{"formula": "SrPtAs", "sg": "P6_3/mmc, hexagonal", "xc": "r2SCAN+rVV10", "heat of formation [eV/atom]": -1.13}
{"formula": "Ta2Se", "sg": "P4/nmm, tetragonal", "xc": "vdW-DF3-opt2", "heat of formation [eV/atom]": -0.46}
{"formula": "ScAlCO", "sg": "R-3m, rhombohedral", "case": "temperature: 600, bands: hse06, carriers: electrons, doping: 19", "xc": "r2SCAN's bands fitted to HSE06's (with spin-orbit coupling)", "HSE06 band gap of the underlying bands, including spin–orbit coupling [eV]": 1.18}
{"formula": "K2LiBO3", "sg": "C2, monoclinic", "case": "(111) face", "xc": "DFT-r2SCAN", "E_surf [J m⁻²]": 0.52}
{"formula": "Y3InSe6", "sg": "R3, rhombohedral", "xc": "DFT-r2SCAN", "heat of formation [eV/atom]": -1.76}
{"formula": "TiMoAs2", "sg": "P2_1/m, monoclinic", "xc": "DFT-r2SCAN", "elastic shear modulus [GPa]": 86, "E [GPa]": 216}
{"formula": "stannite CuZn2InSe4", "xc": "DFT-r2SCAN", "ρ [g/cm^3]": 5.49, "E_hull (compound itself excluded from the hull) [meV atom⁻¹]": 5, "cohesive energy (E_coh) [eV/atom]": 3.12}
{"formula": "ScAgAl2", "sg": "Pnma, orthorhombic", "xc": "DFT-r2SCAN", "ρ [g/cm^3]": 4.79, "E_hull (compound itself excluded from the hull) [meV atom⁻¹]": 20, "cohesive energy (E_coh) [eV/atom]": 3.90, "density of states at the Fermi energy [per eV per atom]": 0.13}
{"formula": "rock-salt BaTe", "sg": "Fm-3m", "xc": "r2SCAN+rVV10", "lattice thermal conductivity along the most conductive direction at 300 K (BTE, r2SCAN) [W/(m·K)]": 9.78}
{"formula": "Pt2InGa", "sg": "Pmmn, orthorhombic", "case": "wavelength: 1200, thickness: 10", "xc": "DFT-r2SCAN", "CIE b*": 2, "chroma C*": 2, "α_sol (flat surface) [%]": 38, "daylight transmittance at a film thickness of 10 nm [%]": 29, "energy width of the hyperbolic regime [eV]": 0.00, "1200 nm reflectivity contrast between light polarizations [points]": 17}
{"formula": "Hf6RePb2", "sg": "P-62m, hexagonal", "xc": "r2SCAN+rVV10", "volume per atom [Å³ per atom]": 21.7}
{"formula": "CdZnSn2Sb4", "sg": "I-4", "xc": "HSE06+D3", "theoretical VBM–CBM gap [eV]": 0.56}
{"formula": "B2 FeCo", "xc": "r2SCAN+rVV10", "net magnetization [μ_B/atom]": 2.40, "measured": "saturation moment per atom = 2.5 μB (ordered CsCl type, 298 K, atomically ordered, approximate value)"}
{"formula": "ZnNiSi2O6", "sg": "C2/c, monoclinic", "xc": "r2SCAN+U", "ρ [g/cm^3]": 4.26, "E_hull (compound itself excluded from the hull) [meV atom⁻¹]": 11}
{"formula": "Hg2TeO5", "sg": "Pna21", "xc": "r2SCAN+rVV10", "net magnetization [μ_B/atom]": 0.00}
{"formula": "FeOF (iron oxyfluoride)", "sg": "P4_2/m, tetragonal", "xc": "r2SCAN+U, quasi-harmonic to first order", "mean linear thermal expansivity α (r2SCAN+U, T = 300 K) [ppm/°C]": 8.0, "linear expansion coefficient α averaged over 300–1000 K using r2SCAN with a Hubbard U correction [ppm/°C]": 9.5, "Grüneisen γ (r²SCAN+U, 300 K)": 1.11, "thermal pressure coefficient (∂P/∂T)_V at 300 K (r2SCAN+U) [MPa/K]": 3.34, "thermal expansion coefficient along the a axis at 300 K (r2SCAN+U) [ppm/°C]": 7.6, "α_b at 300 K from r2SCAN+U [ppm/°C]": 7.6}
{"formula": "Sb16Se3", "sg": "R-3m, rhombohedral", "xc": "r2SCAN+rVV10", "heat of formation [eV/atom]": -0.06}
{"formula": "Fe20Al3B6", "sg": "Fm-3m, cubic", "xc": "DFT-r2SCAN", "net magnetization [μ_B/atom]": 1.65}
{"formula": "Ga4GeSb2Se", "sg": "I-42m, tetragonal", "xc": "HSE06 with spin-orbit coupling where it matters, over all directions", "m_e* [mₑ]": 0.10}
{"formula": "paraelectric antimony sulfoiodide", "xc": "BSE on r2SCAN", "S K-edge linear dichroism [Mb]": 0.15, "energy of the first S K-edge peak below the conduction band minimum (BSE) [eV]": 0.2}
{"formula": "MgBeGe2As4", "sg": "I-4, tetragonal", "xc": "B3LYP", "remark": "without LO-TO splitting", "top zone-centre optical mode [1/cm]": 460}
{"formula": "YGaO3", "sg": "R-3, rhombohedral", "xc": "DFT-r2SCAN", "volume per atom [Å³ per atom]": 11.9}
{"formula": "NdMg5Sb4", "sg": "P-3m1, trigonal", "xc": "r2SCAN+rVV10", "heat of formation [eV/atom]": -0.65}
{"formula": "CaMn2O4 marokite", "xc": "r2SCAN+U", "remark": "without scattering by spins", "lattice thermal conductivity along the a axis at 300 K from the Boltzmann transport equation with r2SCAN+U [W/(m·K)]": 5.15, "b-axis κ_L at 300 K from the phonon BTE with r2SCAN+U [W/(m·K)]": 5.30, "phonon thermal conductivity in the c direction at 300 K from the BTE with r2SCAN+U force constants [W/(m·K)]": 7.48, "phonon thermal conductivity κ_ph in the direction where it is highest, from the Boltzmann equation with r2SCAN+U at 300 K [W/(m·K)]": 7.48, "orientation-averaged κ_ph at 300 K with all elements monoisotopic (Boltzmann transport, r2SCAN with a Hubbard U correction) [W/(m·K)]": 6.01}